| Crystal | Space group | System | Method | Remark | Result |
|---|---|---|---|---|---|
| tetragonal ordered Ba0.8Sr0.2Au | P4/mmm | substitutional cadmium impurity at the gold site (site 1 of 3), 20% Cd doping | rMS-RPBEl | - | density of states within about 0.4 eV of the Fermi level 0.743 states/eV per atom |
| tetragonal LaRhGa(100) surface | P4/nmm | 6.4 Å thick | HSE12s | - | density of states within about 0.2 eV of the Fermi level 0.576 states/eV per atom |
| palmierite-type Ba3Nb2O8 | - | substitutional hafnium impurity at the niobium site, 1-in-4 replacement | GAM | - | substitution energy 1.8 eV |
| tetragonal CaCo2B2N | I4/mmm | - | r2SCAN+rVV10 | - | density of states within about 0.2 eV of the Fermi level 0.474 states/eV per atom; spin polarisation near the Fermi level -67.82 %; largest spin moment on one atom 0.638 μB |
| monoclinic FeCoNi2B2 | Cm | substitutional iridium impurity at the cobalt site, 1-in-6 replacement | DFT (r2SCAN) | doubtful | net spin moment of the cell 25.84 μB |
| Hg2SiTe4 | I-42m | (101) surface, 16.7 Å film | r2SCAN+rVV10+SOC | - | ionization potential 5.4 eV |
| In3Te4 | R-3m | - | SOGGA | - | density of states within about 0.4 eV of the Fermi level 0.239 states/eV per atom |
| trigonal WSnS4 | P-3m1 | - | rVV10 | - | calculated gap between filled and empty levels 0.000 eV |
| Co4Cu | I4/m | (101) surface, 8.9 Å film | r2SCAN+rVV10 | - | density of states within about 0.2 eV of the Fermi level 0.726 states/eV per atom; spin polarisation near the Fermi level -66.60 %; largest spin moment on one atom 2.091 μB |
| orthorhombic TaNbWSi6(100) surface | Fmm2 | 4.6 Å thick | HSE03 | doubtful: it includes the strain energy of another functional's geometry | surface energy 2.2 J/m² |
| triclinic Ca3MgNb2N6 | P1 | - | DFT (r2SCAN) | - | transverse speed of sound in a polycrystal 3.400 km/s; elastic Debye temperature 459.8 K |
| La2CeSn3Bi6 | C2/m | - | hybrid DFT (HSE06) | doubtful: it includes the strain energy of another functional's geometry | energy of mixing from LaSnBi2 and CeSnBi2 in the P4/mmm structure 1.886 meV/atom |
| tetragonal CrCo8 | I4/mmm | substitutional aluminum impurity at the cobalt site (next to 11 Co and 1 Cr), 1-in-24 replacement | DFT (r2SCAN) | doubtful: the cells may be in different spin or electronic states, so their differences needn't come from the stated change | density of states within about 0.4 eV of the Fermi level 0.852 states/eV per atom; spin polarisation near the Fermi level -53.51 %; net spin moment of the cell 36.59 μB; largest spin moment on one atom 2.955 μB |
| triclinic distrontium divanadate | P-1 | neutral oxygen vacancy (site 1 of 7), 44-atom simulation cell, with respect to the elemental phases | DFT (r2SCAN) | - | defect formation energy 4.4 eV |
| rhombohedral CrTa2NbC4 | R3m | substitutional manganese impurity at the niobium site, 1-in-4 replacement | DFT (PBEsol) | - | substitution energy 2.3 eV |
| Pb6Sn4S6Te3Se | Cm | - | DFT (PBEsol) | doubtful: the gap is so narrow that the bands may be crossed or inverted | calculated band gap 0.1 eV |
| tetragonal WRuNi2 | I-4m2 | - | DFT (PBEsol) | - | elastic constant C13 241.6 GPa; elastic constant C33 433.7 GPa; elastic constant C44 149.6 GPa; Poisson's ratio (Hill average) 0.323; longitudinal speed of sound in a polycrystal 5.793 km/s; transverse speed of sound in a polycrystal 2.960 km/s |
| tetragonal ordered YGa0.2Al0.8 | P4/mmm | - | DFT (PBEsol) | - | density of states within about 0.2 eV of the Fermi level 0.355 states/eV per atom |
| orthorhombic In6P2AsSb3 | Pmm2 | substitutional cadmium impurity at the indium site (site 6 of 6), 1-in-12 replacement | PBEsol+D3(BJ) | doubtful: it includes the strain energy of another functional's geometry | substitution energy 0.6 eV |
| triclinic TlSbSe2 | P1 | substitutional arsenic impurity at the selenium site (site 2 of 4), 1-in-24 replacement | DFT-LDA | doubtful: the moment doesn't fit the electron count, so bands are partly filled on this k-mesh | net spin moment of the cell 0.866 μB; largest spin moment on one atom 0.406 μB |
| monoclinic YHOSe | P2_1/m | - | DFT (PBEsol) | - | shear modulus (Hill average) 26.99 GPa; Young's modulus (Hill average) 71.30 GPa; Poisson's ratio (Hill average) 0.321; longitudinal speed of sound in a polycrystal 4.653 km/s; transverse speed of sound in a polycrystal 2.390 km/s |
| tetragonal Nb5Mo4Cu(101) surface | P4/mmm | 9.4 Å thick | r2SCAN+SOC | - | work function 3.6 eV |
| Ba3Ir4Ge16 | Fmmm | - | hybrid DFT (HSE06) | - | density of states within about 0.4 eV of the Fermi level 0.369 states/eV per atom |
| cubic MnRu2As | Fm-3m | - | DFT (PBEsol) | - | lattice constant a 5.958 Å; density 10.43 g/cm³; mean distance to the nearest neighbour 2.580 Å; shortest distance between two atoms 2.580 Å |